First-principles data

Calculations on an In atom (bonded to 4 O at 2.03 to 2.16 Å) in a-In-Zn-O (cation ratio In:Zn = 5:1) (defect-free, quenched sample 4) with HSE06 on r²SCAN geometries (remark: such values missed their lab check, which had only other elements; a learned potential made the glass) yield a C_Q (e²qQ/h) of ¹¹⁵In of 282 MHz.
Calculations on an In atom (bonded to 5 O; 2.54 Å from the defect) at interstitial H (charge -1; as a hydroxyl; nearest metals Ga at 2.4 Å, In at 2.5 Å, In at 2.7 Å, In at 2.7 Å and In at 2.8 Å) in a-In-Ga-O (cation ratio In:Ga = 2:1) with LAK on r²SCAN geometries (remark: such values missed their lab check, which had only other elements; a learned potential made the glass; metals trap two of the electrons, and in HSE06 such forms are almost never as stable as charge +1) yield a C_Q (e²qQ/h) of ¹¹⁵In of -145 MHz.
With HSE06 on r²SCAN geometries, we obtain for an In atom (bonded to 5 O; 3.12 Å from the defect) at interstitial H (charge +1; as a hydroxyl; nearest metals Zn at 2.4 Å, Ga at 2.5 Å, Zn at 2.5 Å, In at 2.9 Å and In at 3.1 Å) in amorphous indium gallium zinc oxide with an atomic ratio of In:Ga:Zn = 3:2:1 (remark: such values missed their lab check, which had only other elements; a learned potential made the glass) a C_Q (e²qQ/h) of ¹¹⁵In of 155 MHz.
Calculations on an In atom (bonded to 6 O; 3.83 Å from the defect) at interstitial H (charge -1; as a hydroxyl; nearest metals In at 2.4 Å, In at 2.5 Å, Zn at 2.6 Å, In at 2.7 Å and In at 2.8 Å) in a-In-Zn-O (cation ratio In:Zn = 2:1) with HSE06 on r²SCAN geometries (remark: such values missed their lab check, which had only other elements; a learned potential made the glass; it may ionize in a larger cell; metals trap two of the electrons, and in HSE06 such forms are almost never as stable as charge +1; includes a lasting rearrangement of the glass; the sign means little, as η is near 1) yield a C_Q (e²qQ/h) of ¹¹⁵In of -97 MHz.